Task: estimate the RPBE result for Cl diffusion along the Σ5 (310)[001] symmetric tilt grain boundary in bcc Mo (remark: the same calculation in r2SCAN missed its lab check).
Answer: solute segregation energy from the preferred site in bulk molybdenum (negative for binding) -1.55 eV